DFT results

Sr2LaTaO6 in R-3
functional: GGA-PBEsol
mean electron effective mass: 0.67 m_e